Computed values

Calculations on the etch step (*NH)2(*O)SiF + H2O(g) → (*NH)2SiF(OH) + *OH (H2O breaking the Si-O back bond) on amorphous Si2N2O with 1.7 NH2, 3.4 OH and 3.4 NH per nm² (at the Si that starts bonded to F at 1.59, O at 1.64, N at 1.69 and N at 1.71 Å, whose 1.64 Å bond breaks, 1.18 nm² cell) with r2SCAN+rVV10 (remark: one patch of a glass that a learned potential made; one site of one small amorphous model; the surface is metastable, as it has a lower form) yield a Hirshfeld atomic charge q(H) of the reacting atom at the TS of 0.11 e.